DFT results

Calculations on RuI adsorbed on Ru(0001) with rev-vdW-DF2 (remark: a pose with a barely broken bond is lower; some starts fell apart, so it may be short-lived) yield a minimum Ru-Ru bond length between adsorbate and surface of 2.35 Å, a shortest interfacial I–Ru bond, adsorbate I to surface Ru of 2.73 Å and a Ru–I bond length in the adsorbate of 2.77 Å.